monoclinic (P21/c) Hf0.5Zr0.5O2 with Ga on 9.38% of the cation sites and P on 9.38% of the cation sites, stress-free, one quasi-random Hf13Zr13Ga3P3O64 cell
functional: DFT-HSE06
remark: not checked against measurements
shortest edge of the pseudocubic cell: 5.090 Å
middle edge of the pseudocubic cell: 5.208 Å
longest edge of the pseudocubic cell: 5.368 Å

aluminum-doped tetragonal ZrO$_{2}$ (space group P42/nmc) with Al on 12.5% of its cation sites and compensating vacancies on 3.12% of its O sites, -2% biaxial strain relative to the polar phase's (111) plane, lowest-energy orientation for this phase, one Zr$_{28}$Al$_{4}$O$_{62}$ SQS cell
functional: DFT-PBEsol
remark: not checked against measurements; the tetragonal cell is distorted, and is tetragonal only on average
shortest edge of the pseudocubic cell: 5.027 Å
middle edge of the pseudocubic cell: 5.065 Å
longest edge of the pseudocubic cell: 5.142 Å

monoclinic (P21/c) HfO2 with Al on 12.5% of the cation sites and W on 6.25% of the cation sites, stress-free, one quasi-random Hf26Al4W2O64 cell
functional: DFT (LDA)
remark: not checked against measurements
shortest edge of the pseudocubic cell: 5.006 Å
middle edge of the pseudocubic cell: 5.056 Å
longest edge of the pseudocubic cell: 5.221 Å

(Ba, W) co-doped monoclinic ZrO$_{2}$ (P21/c) with 3.12% Ba and 3.12% W on the cation sites, fully relaxed Zr$_{30}$BaWO$_{64}$ supercell, one special quasi-random structure
functional: DFT-r2SCAN
remark: not checked against measurements
shortest edge of the pseudocubic cell: 5.175 Å
middle edge of the pseudocubic cell: 5.248 Å
longest edge of the pseudocubic cell: 5.324 Å

monoclinic (P21/c) ZrO2 with Ge on 6.25% of the cation sites and Sn on 6.25% of the cation sites, stress-free, one quasi-random Zr28Ge2Sn2O64 cell
functional: DFT-PBEsol
remark: not checked against measurements
shortest edge of the pseudocubic cell: 5.114 Å
middle edge of the pseudocubic cell: 5.144 Å
longest edge of the pseudocubic cell: 5.345 Å

Hf$_{0.5}$Zr$_{0.5}$O$_{2}$, o-phase, Pbca, antipolar, 0% biaxial strain relative to the polar phase's (011) plane, lowest-energy orientation for this phase, one Hf$_{16}$Zr$_{16}$O$_{64}$ SQS cell
functional: r²SCAN+rVV10
remark: not checked against measurements
shortest edge of the pseudocubic cell: 5.013 Å
middle edge of the pseudocubic cell: 5.068 Å
longest edge of the pseudocubic cell: 5.250 Å

Ba-doped m-HfO$_{2}$ (P21/c), 6.25 cat% Ba, with 3.12% compensating O vacancies, +2% biaxial strain relative to the polar phase's (111) plane, lowest-energy orientation for this phase, one Hf$_{30}$Ba$_{2}$O$_{62}$ SQS cell
functional: DFT-r2SCAN
remark: not checked against measurements; the monoclinic phase is strongly distorted
shortest edge of the pseudocubic cell: 5.111 Å
middle edge of the pseudocubic cell: 5.230 Å
longest edge of the pseudocubic cell: 5.461 Å

antipolar Pbca phase of HfO$_{2}$ with Be substituted on 3.12% of the cation sites and 1.56% of the O sites vacant for charge compensation, +2% biaxial strain relative to the polar phase's (001) plane, lowest-energy orientation for this phase, one Hf$_{31}$BeO$_{63}$ SQS cell
functional: DFT-PBEsol
remark: not checked against measurements
shortest edge of the pseudocubic cell: 4.917 Å
middle edge of the pseudocubic cell: 5.133 Å
longest edge of the pseudocubic cell: 5.334 Å

antipolar o-ZrO$_{2}$ (Pbca) doped with 6.25 cat.% Al and with H on 3.12% of the anion sites, fully relaxed Zr$_{30}$Al$_{2}$O$_{62}$H$_{2}$ supercell, one special quasi-random structure
functional: DFT-PBEsol
remark: not checked against measurements
shortest edge of the pseudocubic cell: 5.004 Å
middle edge of the pseudocubic cell: 5.035 Å
longest edge of the pseudocubic cell: 5.215 Å

antipolar Pbca phase of Hf$_{0.5}$Zr$_{0.5}$O$_{2}$ with Lu substituted on 6.25% of the cation sites and 1.56% of the O sites vacant for charge compensation, -2% biaxial strain relative to the polar phase's (001) plane, lowest-energy orientation for this phase, one Hf$_{15}$Zr$_{15}$Lu$_{2}$O$_{63}$ SQS cell
functional: DFT-PBEsol
remark: not checked against measurements
shortest edge of the pseudocubic cell: 4.944 Å
middle edge of the pseudocubic cell: 5.143 Å
longest edge of the pseudocubic cell: 5.251 Å

Hf$_{0.75}$Zr$_{0.25}$O$_{2}$, tetragonal, S.G. P42/nmc, 3.12% of cation sites occupied by Si, fully relaxed Hf$_{23}$Zr$_{8}$SiO$_{64}$ supercell, one special quasi-random structure
functional: r²SCAN+rVV10
remark: not checked against measurements; the tetragonal cell is distorted, and is tetragonal only on average; the atoms moved further after the cell was relaxed, which leaves some stress
shortest edge of the pseudocubic cell: 5.048 Å
middle edge of the pseudocubic cell: 5.048 Å
longest edge of the pseudocubic cell: 5.186 Å

antipolar Pbca phase of ZrO$_{2}$ with Sr substituted on 6.25% of the cation sites and 3.12% of the O sites vacant for charge compensation, +2% biaxial strain relative to the polar phase's (111) plane, lowest-energy orientation for this phase, one Zr$_{30}$Sr$_{2}$O$_{62}$ SQS cell
functional: DFT-r2SCAN
remark: not checked against measurements
shortest edge of the pseudocubic cell: 5.119 Å
middle edge of the pseudocubic cell: 5.189 Å
longest edge of the pseudocubic cell: 5.332 Å

P42/nmc tetragonal polymorph of HfO$_{2}$ with 3.12% of the anion sites substituted by N and 3.12% by H, Hf$_{32}$O$_{60}$N$_{2}$H$_{2}$ cell at its equilibrium lattice parameters
functional: DFT-r2SCAN
remark: not checked against measurements; the tetragonal cell has distorted in this method
shortest edge of the pseudocubic cell: 5.069 Å
middle edge of the pseudocubic cell: 5.072 Å
longest edge of the pseudocubic cell: 5.197 Å

monoclinic (P21/c) Hf0.5Zr0.5O2 with Al on 3.12% of the cation sites and H on 1.56% of the anion sites, stress-free, one quasi-random Zr16Hf15AlO63H cell
functional: DFT-PBEsol
remark: not checked against measurements
shortest edge of the pseudocubic cell: 5.111 Å
middle edge of the pseudocubic cell: 5.175 Å
longest edge of the pseudocubic cell: 5.293 Å

antipolar Pbca phase of HfO$_{2}$ with Y substituted on 6.25% of the cation sites and 1.56% of the O sites vacant for charge compensation, -1% biaxial strain relative to the polar phase's (111) plane, lowest-energy orientation for this phase, one Hf$_{30}$Y$_{2}$O$_{63}$ SQS cell
functional: DFT (LDA)
remark: not checked against measurements
shortest edge of the pseudocubic cell: 4.973 Å
middle edge of the pseudocubic cell: 5.007 Å
longest edge of the pseudocubic cell: 5.160 Å

(Al, W) co-doped monoclinic HfO$_{2}$ (P21/c) with 6.25% Al and 3.12% W on the cation sites, fully relaxed Hf$_{29}$Al$_{2}$WO$_{64}$ supercell, one special quasi-random structure
functional: DFT-PBEsol
remark: not checked against measurements
shortest edge of the pseudocubic cell: 5.073 Å
middle edge of the pseudocubic cell: 5.130 Å
longest edge of the pseudocubic cell: 5.278 Å

antipolar orthorhombic Pbca HfO$_{2}$ with cation fractions of 6.25% magnesium and 12.5% tantalum, fully relaxed Hf$_{26}$Ta$_{4}$Mg$_{2}$O$_{64}$ supercell, one special quasi-random structure
functional: DFT (LDA)
remark: not checked against measurements
shortest edge of the pseudocubic cell: 4.927 Å
middle edge of the pseudocubic cell: 4.984 Å
longest edge of the pseudocubic cell: 5.156 Å

polar orthorhombic (Pca21) HfO2 with N on 3.12% of the anion sites and compensating vacancies on 1.56% of the O sites, clamped to the polar phase's (111) plane at 0% biaxial strain, in its own lowest orientation, Hf32O61N2 cell
functional: DFT-PBEsol
remark: not checked against measurements
shortest edge of the pseudocubic cell: 5.019 Å
middle edge of the pseudocubic cell: 5.058 Å
longest edge of the pseudocubic cell: 5.235 Å

substoichiometric antipolar Pbca Hf$_{0.5}$Zr$_{0.5}$O$_{2}$ missing 1.56% of its oxygen atoms, with the vacancies uncompensated, -2% biaxial strain relative to the polar phase's (111) plane, lowest-energy orientation for this phase, one Hf$_{16}$Zr$_{16}$O$_{63}$ SQS cell
functional: r²SCAN+rVV10
remark: not checked against measurements
shortest edge of the pseudocubic cell: 4.983 Å
middle edge of the pseudocubic cell: 5.020 Å
longest edge of the pseudocubic cell: 5.201 Å

Hf$_{0.5}$Zr$_{0.5}$O$_{2}$:Sc (Pca2₁, 12.5% cation-site substitution, 3.12% of O sites vacant for charge balance), +2% biaxial strain relative to the polar phase's (111) plane, lowest-energy orientation for this phase, one Hf$_{14}$Zr$_{14}$Sc$_{4}$O$_{62}$ SQS cell
functional: DFT (LDA)
remark: not checked against measurements; the best-oriented polar phase is strongly distorted
shortest edge of the pseudocubic cell: 5.043 Å
middle edge of the pseudocubic cell: 5.055 Å
longest edge of the pseudocubic cell: 5.170 Å

antipolar orthorhombic Pbca HfO$_{2}$ with cation fractions of 3.12% strontium and 6.25% niobium, fully relaxed Hf$_{29}$Nb$_{2}$SrO$_{64}$ supercell, one special quasi-random structure
functional: DFT-PBEsol
remark: not checked against measurements
shortest edge of the pseudocubic cell: 4.999 Å
middle edge of the pseudocubic cell: 5.057 Å
longest edge of the pseudocubic cell: 5.225 Å

polar orthorhombic (Pca21) Hf0.5Zr0.5O2 with Ca on 6.25% of the cation sites and compensating vacancies on 3.12% of the O sites, clamped to the polar phase's (001) plane at +2% biaxial strain, in its own lowest orientation, one quasi-random Hf15Zr15Ca2O62 cell
functional: r²SCAN+rVV10
remark: not checked against measurements
shortest edge of the pseudocubic cell: 4.994 Å
middle edge of the pseudocubic cell: 5.146 Å
longest edge of the pseudocubic cell: 5.362 Å

Hf$_{0.5}$Zr$_{0.5}$O$_{2}$:Sr (Pca2₁, 3.12% cation-site substitution, 1.56% of O sites vacant for charge balance), +2% biaxial strain relative to the polar phase's (111) plane, lowest-energy orientation for this phase, one Zr$_{16}$Hf$_{15}$SrO$_{63}$ SQS cell
functional: DFT-r2SCAN
remark: not checked against measurements
shortest edge of the pseudocubic cell: 5.101 Å
middle edge of the pseudocubic cell: 5.134 Å
longest edge of the pseudocubic cell: 5.323 Å

aluminum and gadolinium co-doped monoclinic Hf$_{0.5}$Zr$_{0.5}$O$_{2}$ (P21/c) on 3.12% and 3.12% of cation sites respectively, with 1.56% of O sites vacant for charge compensation, fully relaxed Hf$_{15}$Zr$_{15}$AlGdO$_{63}$ supercell, one special quasi-random structure
functional: DFT-HSE06
remark: not checked against measurements
shortest edge of the pseudocubic cell: 5.150 Å
middle edge of the pseudocubic cell: 5.186 Å
longest edge of the pseudocubic cell: 5.300 Å

antipolar Pbca phase of Hf$_{0.5}$Zr$_{0.5}$O$_{2}$ with Gd substituted on 12.5% of the cation sites and 3.12% of the O sites vacant for charge compensation, +2% biaxial strain relative to the polar phase's (001) plane, lowest-energy orientation for this phase, one Hf$_{14}$Zr$_{14}$Gd$_{4}$O$_{62}$ SQS cell
functional: DFT-PBEsol
remark: not checked against measurements
shortest edge of the pseudocubic cell: 5.000 Å
middle edge of the pseudocubic cell: 5.182 Å
longest edge of the pseudocubic cell: 5.362 Å

antipolar Pbca phase of HfO$_{2}$ with Sr substituted on 6.25% of the cation sites and 3.12% of the O sites vacant for charge compensation, 0% biaxial strain relative to the polar phase's (001) plane, lowest-energy orientation for this phase, one Hf$_{30}$Sr$_{2}$O$_{62}$ SQS cell
functional: DFT (LDA)
remark: not checked against measurements
shortest edge of the pseudocubic cell: 4.981 Å
middle edge of the pseudocubic cell: 5.067 Å
longest edge of the pseudocubic cell: 5.206 Å

monoclinic (P21/c) Hf0.75Zr0.25O2 with Ca on 6.25% of the cation sites and compensating vacancies on 3.12% of the O sites, stress-free, one quasi-random Hf23Zr7Ca2O62 cell
functional: DFT-PBEsol
remark: not checked against measurements
shortest edge of the pseudocubic cell: 5.121 Å
middle edge of the pseudocubic cell: 5.199 Å
longest edge of the pseudocubic cell: 5.291 Å

tetragonal (P42/nmc) HfO2 with Y on 6.25% of the cation sites and V on 6.25% of the cation sites, stress-free, one quasi-random Hf28Y2V2O64 cell
functional: DFT-HSE06
remark: not checked against measurements; the tetragonal cell is distorted, and is tetragonal only on average
shortest edge of the pseudocubic cell: 5.073 Å
middle edge of the pseudocubic cell: 5.089 Å
longest edge of the pseudocubic cell: 5.214 Å

monoclinic (P21/c) Hf0.5Zr0.5O2 with Na on 6.25% of the cation sites and compensating vacancies on 4.69% of the O sites, stress-free, one quasi-random Hf15Zr15Na2O61 cell
functional: DFT (LDA)
remark: not checked against measurements
shortest edge of the pseudocubic cell: 5.083 Å
middle edge of the pseudocubic cell: 5.149 Å
longest edge of the pseudocubic cell: 5.253 Å

lanthanum and yttrium co-doped monoclinic HfO$_{2}$ (P21/c) on 3.12% and 3.12% of cation sites respectively, with 1.56% of O sites vacant for charge compensation, fully relaxed Hf$_{30}$LaYO$_{63}$ supercell, one special quasi-random structure
functional: DFT-r2SCAN
remark: not checked against measurements
shortest edge of the pseudocubic cell: 5.136 Å
middle edge of the pseudocubic cell: 5.209 Å
longest edge of the pseudocubic cell: 5.314 Å

Hf$_{0.5}$Zr$_{0.5}$O$_{2}$, tetragonal, S.G. P42/nmc, cation sites 3.12% Y and 3.12% P, fully relaxed Hf$_{15}$Zr$_{15}$YPO$_{64}$ supercell, one special quasi-random structure
functional: DFT-r2SCAN
remark: not checked against measurements
shortest edge of the pseudocubic cell: 5.085 Å
middle edge of the pseudocubic cell: 5.086 Å
longest edge of the pseudocubic cell: 5.216 Å

Sc-doped m-ZrO$_{2}$ (P21/c), 12.5 cat% Sc, with 3.12% compensating O vacancies, +2% biaxial strain relative to the polar phase's (001) plane, lowest-energy orientation for this phase, one Zr$_{28}$Sc$_{4}$O$_{62}$ SQS cell
functional: DFT-r2SCAN
remark: not checked against measurements
shortest edge of the pseudocubic cell: 5.174 Å
middle edge of the pseudocubic cell: 5.175 Å
longest edge of the pseudocubic cell: 5.356 Å